Calculated properties

Compound	Theory	Remark	Formation energy w.r.t. Co(s) + CH<sub>4</sub>(g) + NH<sub>3</sub>(g) + HCl(g) + H<sub>2</sub>(g) [eV]
surface-bound Co(CH<sub>3</sub>N(CH<sub>3</sub>)CH<sub>2</sub>CHN(CH<sub>3</sub>)CH<sub>3</sub>)Cl<sub>2</sub> on CoSi<sub>2</sub>(111) with silicon termination	RPBE//rev-vdW-DF2	the same calculation in rev-vdW-DF2 missed its lab check; a bond is so stretched that an adsorbate may be little more than its pieces; some starts fell apart, so it may be short-lived	6.75